## SrAlGaB2O7 in R3, +3% biaxial strain in the (0001) plane
r²SCAN0 results
calculated direct gap Eg,dir: 7.102 eV
elastic strain energy: 15.22 meV per atom
average in-plane normal stress (+ tensile, − compressive): 5.770 GPa

## GaAl₂P₂N in Imm2, orthorhombic
evGW0@r²SCAN results
calculated direct gap Eg,dir: 1.903 eV

## In₃AlSb₃As in Cm, monoclinic
PBEsol results
remark: doubtful: the gap is so narrow that the bands may be crossed or inverted
calculated direct gap Eg,dir: 0.040 eV

## CaZr2TeO8 in Cmmm, +1.5% biaxial strain in the (001) plane
HSE06 results
calculated direct gap Eg,dir: 4.255 eV
elastic strain energy: 5.735 meV per atom
average in-plane normal stress (+ tensile, − compressive): 4.724 GPa

## K₅AgO₂S in P4/mmm, tetragonal, on the lattice of K5AuO2S
HSE06 results
calculated direct gap Eg,dir: 2.965 eV

## half-Heusler TiCoAs in F4̄3m, cubic, at 16 GPa
SCAN results
calculated direct gap Eg,dir: 2.523 eV

## In₄GaP₄As in Imm2, orthorhombic
SOGGA results
calculated direct gap Eg,dir: 0.511 eV

## Al₃P₂Sb in I4̄m2, tetragonal, +2% uniaxial strain along [001]
GW (G₀W₀@r²SCAN) results
calculated direct gap Eg,dir: 2.006 eV

## MgIn2HfO6 in R3, -4.5% uniaxial strain along [11-20]
HSE06 results
calculated direct gap Eg,dir: 4.234 eV
elastic strain energy: 15.55 meV per atom
uniaxial tensile stress (negative in compression): -8.712 GPa

## AlGaO₂Cl₂ in Pmm2, orthorhombic, on the lattice of AlInO2Cl2
DD-RSH-CAM results
calculated direct gap Eg,dir: 7.489 eV

## K2TiCl6 in P-3m1
RS-DDH results
calculated direct gap Eg,dir: 4.562 eV

## SrMgS₂O₈ in R3̄, rhombohedral, +3% biaxial strain in the (0001) plane, other dimensions held
PBEsol results
calculated direct gap Eg,dir: 5.811 eV